## La-doped wurtzite AlN with La on 16.7% of cation sites, (0001) film, +1% epitaxial strain, one Al40La8N48 SQS supercell, single-domain state
r2SCAN+rVV10 results
remark: not checked against measurements
e33 piezoelectric coefficient: 1.33 C/m2
e31 piezoelectric coefficient: -0.53 C/m2
e15 piezoelectric coefficient: -0.50 C/m2
piezoelectric stress constant e31,f of a clamped thin film: -0.99 C/m2

## Al- and Ta-codoped o-Hf0.5Zr0.5O2 (Pca2₁), Al at 6.25% and Ta at 6.25% of the cation sublattice, one Hf14Zr14Al2Ta2O64 quasi-random supercell as a single-domain (001) film, equibiaxial strain of -2%, Voigt axes set with 1 on the long axis and 3 on the polarization vector counted from the fluorite structure
r2SCAN results
remark: not checked against measurements
e33 piezoelectric coefficient: -0.71 C/m2
e31 piezoelectric coefficient: -1.47 C/m2
e32 piezoelectric coefficient: -1.70 C/m2
e15 piezoelectric coefficient: -0.22 C/m2
e24 piezoelectric coefficient: 0.71 C/m2

## wurtzite AlN co-doped with Ca (8.33% of cation sites) and Hf (8.33% of cation sites), (0001) film, -2% epitaxial strain, one Al40Ca4Hf4N48 SQS supercell, single-domain state
r2SCAN+rVV10 results
remark: not checked against measurements
e33 piezoelectric coefficient: 1.27 C/m2
e31 piezoelectric coefficient: -0.72 C/m2
e15 piezoelectric coefficient: -0.51 C/m2
piezoelectric stress constant e31,f of a clamped thin film: -1.18 C/m2

## La- and Nb-codoped o-HfO2 (Pca2₁), La at 6.25% and Nb at 6.25% of the cation sublattice, fully relaxed, one Hf28La2Nb2O64 special quasirandom structure (SQS), single-domain, x_1 along the long axis and x_3 along P, with P referenced to fluorite
r2SCAN+rVV10 results
remark: not checked against measurements
e33 piezoelectric coefficient: -1.62 C/m2
e31 piezoelectric coefficient: -1.93 C/m2
e32 piezoelectric coefficient: -1.53 C/m2
e15 piezoelectric coefficient: -0.28 C/m2
e24 piezoelectric coefficient: 0.69 C/m2

## Be-substituted wurtzite AlN, 6.25% on cation sites, with 2.08% of N sites vacant to compensate, zero stress, single Al45Be3N47 SQS, monodomain state
LDA results
remark: not checked against measurements
e33 piezoelectric coefficient: 1.67 C/m2
e31 piezoelectric coefficient: -0.61 C/m2
e15 piezoelectric coefficient: -0.33 C/m2
piezoelectric stress constant e31,f of a clamped thin film: -1.14 C/m2

## B-doped wurtzite Al0.75Sc0.25N with B on 8.33% of cation sites, (0001) film, +2% epitaxial strain, one Al32Sc12B4N48 SQS supercell, single-domain state
LDA results
remark: not checked against measurements
e33 piezoelectric coefficient: 3.24 C/m2
e31 piezoelectric coefficient: -0.58 C/m2
e15 piezoelectric coefficient: -0.14 C/m2
piezoelectric stress constant e31,f of a clamped thin film: -2.85 C/m2

## wurtzite AlN co-doped with Zn (8.33% of cation sites) and Zr (8.33% of cation sites), (0001) film, -2% epitaxial strain, one Al40Zn4Zr4N48 SQS supercell, single-domain state
r2SCAN+rVV10 results
remark: not checked against measurements
e33 piezoelectric coefficient: 1.39 C/m2
e31 piezoelectric coefficient: -0.78 C/m2
e15 piezoelectric coefficient: -0.49 C/m2
piezoelectric stress constant e31,f of a clamped thin film: -1.24 C/m2

## polar orthorhombic (Pca21) Hf0.5Zr0.5O2, stress-free, one quasi-random Hf16Zr16O64 cell, single domain, axis 1 the long one and 3 along the polarization as counted from fluorite
PBEsol results
remark: not checked against measurements
e33 piezoelectric coefficient: -1.44 C/m2
e31 piezoelectric coefficient: -1.54 C/m2
e32 piezoelectric coefficient: -1.58 C/m2
e15 piezoelectric coefficient: -0.24 C/m2
e24 piezoelectric coefficient: 0.73 C/m2

## wurtzite AlN co-doped with In (16.7% of cation sites) and Y (16.7% of cation sites), zero stress, single Al32In8Y8N48 SQS, monodomain state
LDA results
remark: not checked against measurements
e33 piezoelectric coefficient: 1.75 C/m2
e31 piezoelectric coefficient: -0.70 C/m2
e15 piezoelectric coefficient: -0.45 C/m2
piezoelectric stress constant e31,f of a clamped thin film: -1.47 C/m2

## polar orthorhombic HfO2 (space group 29) with cation-site Ca at 9.38% and compensating O vacancies on 4.69% of the O sublattice, fully relaxed, one Hf29Ca3O61 special quasirandom structure (SQS), single-domain, x_1 along the long axis and x_3 along P, with P referenced to fluorite
r2SCAN+rVV10 results
remark: not checked against measurements; the polar phase is strongly distorted; a more distorted form of the stress-free polar phase is lower
e33 piezoelectric coefficient: -0.15 C/m2
e31 piezoelectric coefficient: 0.85 C/m2
e32 piezoelectric coefficient: -1.06 C/m2
e15 piezoelectric coefficient: 0.43 C/m2
e24 piezoelectric coefficient: 0.60 C/m2

## Ga-doped wurtzite Al0.75Sc0.25N with Ga on 8.33% of cation sites, zero stress, single Al32Sc12Ga4N48 SQS, monodomain state
PBEsol results
remark: not checked against measurements
e33 piezoelectric coefficient: 2.21 C/m2
e31 piezoelectric coefficient: -0.71 C/m2
e15 piezoelectric coefficient: -0.29 C/m2
piezoelectric stress constant e31,f of a clamped thin film: -1.91 C/m2

## Gd-doped wurtzite GaN with Gd on 25% of cation sites, zero stress, single Ga36Gd12N48 SQS, monodomain state
LDA results
remark: not checked against measurements
e33 piezoelectric coefficient: 1.53 C/m2
e31 piezoelectric coefficient: -0.65 C/m2
e15 piezoelectric coefficient: -0.36 C/m2
piezoelectric stress constant e31,f of a clamped thin film: -1.36 C/m2